Calculated properties

| formula | space group | system | theory | remark | result |
|---|---|---|---|---|---|
| monoclinic Sn2Te5 | C2/m | interstitial H (H(i)) | r2SCAN+rVV10, against HSE06's band edges | - | depth of the defect's deepest level from the nearer band edge 0.17 eV; donor depth below E_c 0.17 eV; acceptor transition level relative to the valence band maximum 0.22 eV; ΔE_form(H_i, q = +1) at the VBM 1.36 eV |
| rhombohedral Mg4ZnSe5 | R3m | P dopant on a Se site (P(Se)) | r2SCAN+rVV10, against HSE06's band edges | - | depth of the defect's deepest level from the nearer band edge 1.18 eV; donor depth below E_c 2.45 eV; P acceptor ionization energy 1.18 eV |
| orthorhombic Pr2NBr2Cl | Ibam | interstitial H (H(i)) | r2SCAN+rVV10, against HSE06's band edges | 4f levels left out | depth of the defect's deepest level from the nearer band edge 1.16 eV; donor depth below E_c 1.16 eV; acceptor transition level relative to the valence band maximum 2.92 eV; ΔE_form(H_i, q = +1) at the VBM -1.35 eV |
| BiIn3S4 | Cc | interstitial Al | r2SCAN+rVV10, against HSE06's band edges | - | depth of the defect's deepest level from the nearer band edge 0.21 eV |